## hexagonal BN, biaxially strained by +2.4% in the (0001) plane, cell otherwise fixed
rev-vdW-DF2 results
average nearest-neighbor distance: 1.484 angstrom
shortest bond length from B to its first coordination sphere: 1.484 angstrom
maximum distance from B to its first-shell neighbors: 1.484 angstrom

## ordered W₀.₅Mo₀.₅Se₂, sheet, biaxially strained in plane by +3%
DFT (r2SCAN) results
average nearest-neighbor distance: 2.553 angstrom
thickness d from the bottommost to the topmost atom: 3.255 angstrom
shortest bond length from Se to its first coordination sphere: 2.548 angstrom
maximum distance from Se to its first-shell neighbors: 2.565 angstrom

## Cr3Si-type Ta₃Si, uniaxial [110] strain of +3%, laterally clamped
DFT-PBE results
average nearest-neighbor distance: 2.655 angstrom
shortest bond length from Ta to its first coordination sphere: 2.563 angstrom
maximum distance from Ta to its first-shell neighbors: 3.227 angstrom

## hexagonal-diamond Ge (P63/mmc), +1% uniaxial strain along [11-20], other dimensions held
DFT-PBEsol results
average nearest-neighbor distance: 2.463 angstrom
shortest bond length from Ge to its first coordination sphere: 2.463 angstrom
maximum distance from Ge to its first-shell neighbors: 2.477 angstrom